α-cristobalite SiO2(101) with 4.9 single silanols per nm², band of the Si-O stretch of OH bonded to Si (the 3rd highest in wavenumber of 3 such; one mode per cell) at the reacting site after the step O-H* + Si(nPr)(OMe)3 → O-Si(OMe)3* + C3H8, 1.6 nm² cell by r2SCAN+rVV10 (remark: such values missed their lab check in r2SCAN+rVV10; the product may have lower forms) -> harmonic normal-mode frequency 910 1/cm, harmonic wavenumber with deuterium substituted for hydrogen 913 1/cm
bare Ru(0001), band of the symmetric C-H stretch of CH3 bonded to Si (one mode per cell) at the reacting site after the step SiHMe3 → SiMe3* + H*, 1.0 nm² cell by GGA-PBEsol (remark: such values missed their lab check in r2SCAN+rVV10; the product may have lower forms) -> harmonic normal-mode frequency 2939 1/cm
β-Si3N4(0001) surface terminated with 6.0 NH2 and 6.0 NH per nm², band of the Si-N stretch of NH2 bonded to Hf and Si (one mode per cell) at the reacting site before the step N-Hf(NH2)(NMe2)2* + NH3 → N-Hf(NH2)2(NMe2)* + HNMe2 (earlier: Hf(NMe2)4 binds at N-H and loses NMe2 as HNMe2, then NH3 replaces the grafted group's NMe2 with NH2, releasing HNMe2), 1.5 nm² cell by r2SCAN+rVV10 (remark: such values missed their lab check in r2SCAN+rVV10) -> harmonic normal-mode frequency 796 1/cm, harmonic wavenumber with deuterium substituted for hydrogen 771 1/cm
bare Mo(110) surface, band of the Mo-O stretch of O bonded to C and Mo (one mode per cell) at the reacting site after the step W(CO)6 → W(CO)5* + CO*, 1.1 nm² cell by r2SCAN+rVV10 (remark: such values missed their lab check in r2SCAN+rVV10; the product may have lower forms) -> harmonic normal-mode frequency 356 1/cm
hydroxylated (-111) surface of monoclinic HfO2 with 2.3 terminal OH/nm² and 2.3 bridging OH/nm², band of the Si-O stretch of O bonded to Hf and Si (one mode per cell) at the reacting site after the step O-H* + Si2Cl6 → O-Si(SiCl3)Cl2* + HCl (SiCl3 = trichlorosilyl), 1.3 nm² cell by r2SCAN+rVV10 (remark: such values missed their lab check in r2SCAN+rVV10; the product may have lower forms) -> harmonic normal-mode frequency 881 1/cm, harmonic wavenumber with deuterium substituted for hydrogen 878 1/cm
amorphous InGaZnO4 with 6.9 OH per nm², band of the Ga-O stretch of OH bonded to Ga (one mode per cell) at the reacting site after the step O-SiH2(NEt2)* + H2O → O-SiH2(OH)* + HNEt2 (earlier: SiH2(NEt2)2 binds at O-H and loses NEt2 as HNEt2), 1.2 nm² cell by rev-vdW-DF2 (remark: such values missed their lab check in r2SCAN+rVV10; one small patch, and a learned potential made the glass; the product may have lower forms) -> harmonic normal-mode frequency 581 1/cm
adsorbate-free Si(001)-(2x1), band of the wag of GeH2 bonded to Ge (mixed with the rock of GeH2 bonded to Ge; the lower in wavenumber of 2 such; one mode per cell) at the reacting site after the step Ge2H6(g) → Ge2H5* + H* (at the two atoms of one dimer (bare Ge and bare Ge)), 2.4 nm² cell by rev-vdW-DF2 (remark: the product may have lower forms) -> harmonic normal-mode frequency 461 1/cm
A-type La2O3, Al_La–Al_La pair, charge 0, Ci but nearly C2h symmetry, local vibrational mode: the 3rd highest of 7 by PBEsol at r2SCAN's lattice (remark: its lab check passed, but had no case like this) -> mode frequency (harmonic) 683 1/cm
zinc-blende ZnS(110), with one H2S for each top Zn, a third of them split into SH and H, band of the symmetric C-H stretch of CH3 bonded to Si (3 modes per cell) at the reacting site after the step S-H* + SiMe3(NMe2) → S-SiMe3* + HNMe2, 1.2 nm² cell by GGA-PBEsol (remark: the product may have lower forms) -> intensity-weighted average harmonic wavenumber 2945 1/cm
wurtzite GaN (space group P63mc), Sc on Ga's site next to interstitial N, charge 0, C1 but nearly Cs symmetry, local vibrational mode: the 2nd highest of 3, an asymmetric Ga-N-Sc stretch by r²SCAN -> mode frequency (harmonic) 793 1/cm, harmonic LVM frequency (defect nitrogen as ¹⁵N instead of ¹⁴N) 776 1/cm, harmonic frequency with ¹⁵N substituted for ¹⁴N at an N site 1.34 Å from the defect N atom 789 1/cm